Simulation summary

Q: What does HISS give for a Vac_Bi⁰ center in Bi2PtSc6 (space group P31m, #157) (27 atoms/cell)?
A: The density of states within about 0.4 eV of the Fermi energy is 0.768 states/eV per atom.

Task: estimate the r2SCAN+SOC result for an Al_Zn center (site 2 of 3) in Zn9Mg2Ca (space group C2/m, #12) (substituted fraction x = 1/27).
Answer: density of states within about 0.4 eV of the Fermi energy 0.264 states/eV per atom

Q: What does HSE give for Al6Cu3NiCo2 (space group P1, #1)?
A: The density of states within about 0.4 eV of the Fermi energy is 0.196 states/eV per atom, the near-EF spin polarization is -11.10 % and the maximum atom-resolved spin moment is 1.383 μB.

Task: estimate the r2SCAN+rVV10 result for Ni substituting for Cu in YbPdCu4 (space group F-43m) (1 in 16).
Answer: density of states within about 0.4 eV of the Fermi energy 2.326 states/eV per atom

Q: What does HSE give for an In_Mn⁰ center in InMnV6 (space group Pm-3, #200) (32 atoms/cell)?
A: The density of states within about 0.4 eV of the Fermi energy is 0.750 states/eV per atom.

Task: estimate the r²SCAN result for a Cl_Se center (site 2 of 2) in In5Se6 (space group C2/m, #12) (x_Cl = 16.7%).
Answer: density of states within about 0.4 eV of the Fermi energy 0.027 states/eV per atom

Task: estimate the HSE12s result for Re substituting for Si in A15 Mo3Si (space group Pm-3n) (1 in 8).
Answer: density of states within about 0.4 eV of the Fermi energy 0.495 states/eV per atom

Task: estimate the r2SCAN+rVV10 result for NbPt2 (space group Immm).
Answer: density of states within about 0.4 eV of the Fermi energy 0.533 states/eV per atom

Q: What does MS0 give for a Ge_Si⁰ center (site 1 of 3) in GeSi3C (space group R-3m, #166) (40 atoms/cell)?
A: The density of states within about 0.4 eV of the Fermi energy is 0.042 states/eV per atom.

Q: What does vdW-DF3-opt1 give for PtIrB4 (space group Pmm2, #25)?
A: The density of states within about 0.4 eV of the Fermi energy is 0.329 states/eV per atom.

Q: What does r2SCAN+SOC give for Hf15B3CN11 (space group Cm)?
A: The density of states within about 0.4 eV of the Fermi energy is 0.222 states/eV per atom.

Task: estimate the SCAN result for Au2Nb3 (space group I4/mmm, #139).
Answer: density of states within about 0.4 eV of the Fermi energy 0.626 states/eV per atom

Q: What does rVV10 give for Cu2TiTe3 (space group P21/m)?
A: The density of states within about 0.4 eV of the Fermi energy is 0.370 states/eV per atom, the G_VRH is 14.74 GPa, the Young's modulus (Voigt–Reuss–Hill average) is 37.90 GPa and the isotropic Poisson ratio (VRH) is 0.286.

Q: What does HISS give for Ta5Nb3C4 (space group Cm)?
A: The density of states within about 0.4 eV of the Fermi energy is 0.190 states/eV per atom.

Task: estimate the r2SCAN+rVV10 result for Cd substituting for Al in MgAg6Al (space group P4/mmm) (1 in 4).
Answer: density of states within about 0.4 eV of the Fermi energy 0.272 states/eV per atom

Task: estimate the r2SCAN+rVV10 result for C15 Laves phase Pt2Ba.
Answer: density of states within about 0.4 eV of the Fermi energy 0.436 states/eV per atom